First-principles data

## 4H-CdBr$_2$(0001) [4H polytype]/cubic BaSnO$_3$(100) interface
r2SCAN+rVV10 with HSE06 band edges results
E$_v$(CdBr$_2$) - E$_v$(BaSnO$_3$): -1.30 eV
E$_c$(CdBr$_2$) - E$_c$(BaSnO$_3$): -0.000819 eV

## tetragonal SnF$_4$(001)/hexagonal MoSe$_2$(0001) interface
r2SCAN+rVV10 with HSE06 band edges results
E$_v$(SnF$_4$) - E$_v$(MoSe$_2$): -5.60 eV
E$_c$(SnF$_4$) - E$_c$(MoSe$_2$): -1.46 eV

## rhombohedral CdCl$_2$(0001)/cubic BaS(100) interface
r2SCAN+rVV10 with HSE06 band edges results
E$_v$(CdCl$_2$) - E$_v$(BaS): -3.87 eV
E$_c$(CdCl$_2$) - E$_c$(BaS): -2.07 eV

## orthorhombic ZnSiN$_2$(100)/2H delafossite AgAlO$_2$(11$\bar{2}$0) interface, fit 2
r2SCAN+rVV10 with HSE06 band edges results
E$_v$(ZnSiN$_2$) - E$_v$(AgAlO$_2$): -0.323 eV
E$_c$(ZnSiN$_2$) - E$_c$(AgAlO$_2$): 1.68 eV

## tetragonal BaAu$_2$O$_4$(112)/cubic CdTe(110) interface
r2SCAN+rVV10 with HSE06 band edges results
E$_v$(BaAu$_2$O$_4$) - E$_v$(CdTe): -1.74 eV
E$_c$(BaAu$_2$O$_4$) - E$_c$(CdTe): -0.0241 eV

## tetragonal PbClF(001)/rhombohedral KErS$_2$(0001) interface
r2SCAN+rVV10 with HSE06 band edges results
remark: 4f levels left out
E$_v$(PbClF) - E$_v$(KErS$_2$): -4.26 eV
E$_c$(PbClF) - E$_c$(KErS$_2$): -3.17 eV

## rhombohedral CaCO$_3$(21$\bar{3}$4)/rhombohedral Y$_6$WO$_{12}$(10$\bar{1}$1) interface, fit 2
r2SCAN+rVV10 with HSE06 band edges results
E$_v$(CaCO$_3$) - E$_v$(Y$_6$WO$_{12}$): 0.0610 eV
E$_c$(CaCO$_3$) - E$_c$(Y$_6$WO$_{12}$): 2.78 eV

## cubic CsF(100)/cubic GaN(110) interface
r2SCAN+rVV10 with HSE06 band edges results
E$_v$(CsF) - E$_v$(GaN): -1.50 eV
E$_c$(CsF) - E$_c$(GaN): 2.84 eV

## Fm-3m SrF2(111) on R-3m RbErS2(0001)
r2SCAN+rVV10 with HSE06 band edges results
remark: 4f levels left out
E$_v$(SrF$_2$) - E$_v$(RbErS$_2$): -7.24 eV
E$_c$(SrF$_2$) - E$_c$(RbErS$_2$): -1.33 eV

## scheelite-type CaWO$_4$(112)/monoclinic LuNbO$_4$(010) interface
r2SCAN+rVV10 with HSE06 band edges results
E$_v$(CaWO$_4$) - E$_v$(LuNbO$_4$): 0.0724 eV
E$_c$(CaWO$_4$) - E$_c$(LuNbO$_4$): 0.450 eV

## cubic SrZrO$_3$(100)/hexagonal WSe$_2$(0001) interface
r2SCAN+rVV10 with HSE06 band edges results
E$_v$(SrZrO$_3$) - E$_v$(WSe$_2$): -0.862 eV
E$_c$(SrZrO$_3$) - E$_c$(WSe$_2$): 2.57 eV

## cubic BaZrO$_3$(100)/B3 BeTe(110) interface
r2SCAN+rVV10 with HSE06 band edges results
E$_v$(BaZrO$_3$) - E$_v$(BeTe): -0.703 eV
E$_c$(BaZrO$_3$) - E$_c$(BeTe): 1.59 eV

## SiO$_2$(001) (P4$_1$2$_1$2)/hexagonal AlN(10$\bar{1}$0) interface
r2SCAN+rVV10 with HSE06 band edges results
E$_v$(SiO$_2$) - E$_v$(AlN): -1.61 eV
E$_c$(SiO$_2$) - E$_c$(AlN): 0.306 eV

## hexagonal GaN(0001)A/rhombohedral B$_6$As(0001) interface, fit 4
r2SCAN+rVV10 with HSE06 band edges results
E$_v$(GaN) - E$_v$(B$_6$As): 0.133 eV
E$_c$(GaN) - E$_c$(B$_6$As): -0.0592 eV

## monoclinic Te$_2$O$_5$(001)/hexagonal GaN(10$\bar{1}$0) interface
r2SCAN+rVV10 with HSE06 band edges results
E$_v$(Te$_2$O$_5$) - E$_v$(GaN): -1.35 eV
E$_c$(Te$_2$O$_5$) - E$_c$(GaN): -1.21 eV

## rhombohedral AlF$_3$(11$\bar{2}$0)/ReO3-type ScF$_3$(110) interface, fit 2
r2SCAN+rVV10 with HSE06 band edges results
E$_v$(AlF$_3$) - E$_v$(ScF$_3$): -0.585 eV
E$_c$(AlF$_3$) - E$_c$(ScF$_3$): 1.37 eV

## Fm-3m LiH(100) on Aem2 Bi2TeO5(100)
r2SCAN+rVV10 with HSE06 band edges results
E$_v$(LiH) - E$_v$(Bi$_2$TeO$_5$): 1.50 eV
E$_c$(LiH) - E$_c$(Bi$_2$TeO$_5$): 2.37 eV

## Fm-3m NaI(100) on R-3m TlSbTe2(10-14)
r2SCAN+rVV10 with HSE06 band edges results
E$_v$(NaI) - E$_v$(TlSbTe$_2$): -1.90 eV
E$_c$(NaI) - E$_c$(TlSbTe$_2$): 2.46 eV

## β-TeO$_3$(12$\bar{3}$2)/TiO$_2$(110) (P4$_2$/mnm) interface
r2SCAN+rVV10 with HSE06 band edges results
E$_v$(TeO$_3$) - E$_v$(TiO$_2$): -0.149 eV
E$_c$(TeO$_3$) - E$_c$(TiO$_2$): -0.377 eV

## hexagonal MoS$_2$(0001)/cubic RbBr(110) interface
r2SCAN+rVV10 with HSE06 band edges results
E$_v$(MoS$_2$) - E$_v$(RbBr): 0.971 eV
E$_c$(MoS$_2$) - E$_c$(RbBr): -2.94 eV

## P42/nmc ZrO2(001) on P4mm PbTiO3(100)
r2SCAN+rVV10 with HSE06 band edges results
E$_v$(ZrO$_2$) - E$_v$(PbTiO$_3$): -1.94 eV
E$_c$(ZrO$_2$) - E$_c$(PbTiO$_3$): 0.895 eV

## Fm-3m NaF(100) on Pn-3m SiC2N4(100), fit 2
r2SCAN+rVV10 with HSE06 band edges results
E$_v$(NaF) - E$_v$(SiC$_2$N$_4$): 0.977 eV
E$_c$(NaF) - E$_c$(SiC$_2$N$_4$): 4.25 eV

## P63mc GaN(10-10) on Pnma NdBO3(101)
r2SCAN+rVV10 with HSE06 band edges results
remark: 4f levels left out
E$_v$(GaN) - E$_v$(NdBO$_3$): 1.45 eV
E$_c$(GaN) - E$_c$(NdBO$_3$): -1.78 eV

## trigonal MgO$_2$H$_2$(0001)/hexagonal BeO(0001)A interface
r2SCAN+rVV10 with HSE06 band edges results
E$_v$(MgO$_2$H$_2$) - E$_v$(BeO): 0.395 eV
E$_c$(MgO$_2$H$_2$) - E$_c$(BeO): -2.66 eV